Computed values

Compound & Space group & System & Theory & Remark & Result \\
\hline
BCo₂ & I4/mcm & titanium-for-cobalt substitution (Ti(Co)), on 1 of 16 sublattice sites & BEEF-vdW & - & density of states within about 0.4 eV of the Fermi level 0.949 states/eV per atom; spin polarisation near the Fermi level -43.85 %; net spin moment of the cell 12.12 μB; largest spin moment on one atom 1.340 μB \\
ordered In₀.₅Ga₀.₅Al₂NP₂ & Cm & - & MACE-MPA-0 (machine-learned potential) & - & formation energy -0.58 eV per atom \\
wurtzite BP & - & manganese-for-boron substitution (Mn(B)), on 1 of 36 sublattice sites & PET-OMat-S (machine-learned potential) & - & substitution energy 3.00 eV \\
Ca2Pt2In3Sn & Cm & Zn substituting for In (next to 5 Ca, 3 In, 3 Pt and 1 Sn), 8.33% Zn & HSE06 & - & density of states within about 0.4 eV of the Fermi level 0.314 states/eV per atom \\
AgSc₆Zr₂ & - & (101̄0)-cut slab, approximately 15 Å thick, indexed in the ordered unit cell, with Hf on the outermost Sc sites & BEEF-vdW & - & density of states within about 0.2 eV of the Fermi level 1.550 states/eV per atom \\
ordered Mg₀.₂Cd₀.₄Zn₀.₄S & Imm2 & - & r²SCAN+D3(BJ) & doubtful: it includes the strain energy of another functional's geometry & formation energy -1.08 eV per atom \\
B-Nb₂O₅ & - & gallium-for-niobium substitution (Ga(Nb)), on 1 of 8 sublattice sites & HSE06 & - & substitution energy 7.63 eV \\
Au₃In₃Sn & R3̄ & (112̄0) surface, film thickness 8.2 Å & HSE06 & - & work function 4.22 eV \\
Ca2SF2 & P-3m1 & - & HSE06 & - & computed smallest direct gap 4.792 eV \\
Sc2CoAs & Amm2 & - & r²SCAN+rVV10 & - & density of states within about 0.2 eV of the Fermi level 0.684 states/eV per atom; mean Fermi velocity 2.043 10⁵ m/s \\
L12 Fe₃Pt & - & nickel-for-platinum substitution (Ni(Pt)), on 1 of 8 sublattice sites & r²SCAN+rVV10 & - & density of states within about 0.4 eV of the Fermi level 0.848 states/eV per atom; spin polarisation near the Fermi level -73.90 %; net spin moment of the cell 74.28 μB; largest spin moment on one atom 3.088 μB \\
ordered Zr₀.₄Ti₀.₆N & Immm & (010) surface, film thickness 8.8 Å & PET-OMat-S (machine-learned potential) & - & surface energy 1.09 J/m² \\
GeO₆Ti₂ & P4₂/mnm & - & r²SCAN+D3(BJ)-ATM & - & electron effective mass 1.26 electron masses \\
MoRu₂Si₃Zr₃ & Amm2 & (010) surface, film thickness 17.7 Å & LDA & - & density of states within about 0.2 eV of the Fermi level 0.546 states/eV per atom \\
Mg₂O₇Ta₂ & P1̄ & - & PBEsol & - & volume 12.6 Å³ per atom \\
Rh₃W₂Zn & P4/mmm & neutral zinc vacancy (V(Zn)), simulation box of 24 atoms & PBEsol & - & density of states within about 0.4 eV of the Fermi level 0.692 states/eV per atom \\